HSE06 ΔSCF on r²SCAN+rVV10 geometries run on α-cristobalite SiO2(101) with 4.9 single silanols per nm², C atom (in C6H20InN3; bonded to 3 H and N; 1.2 Å above the adsorbate-free surface's top heavy atom) of reacted In(NMe2)3 (turned into C6H20InN3 (with H2 from the slab, on O)), coverage 0.61 per nm² (remark: its lab check passed, but had no case like this; other products may be lower) finished: C 1s binding energy (referenced to the vacuum level of the adsorbate-free surface, calibrated to one measured line) = 291.07 eV
r²SCAN ΔSCF on r²SCAN+rVV10 geometries run on bare AlN (10-10) substrate, C atom (in CH3In; bonded to 3 H and In) of reacted InMe3 (split into CH3In (on N) and 2 × CH3 (on Al)), coverage 1.08 × 10¹⁴ cm⁻² (remark: its lab check passed, but had no case like this; other products may be lower) finished: C 1s binding energy (referenced to the vacuum level of the adsorbate-free surface, calibrated to one measured line) = 289.48 eV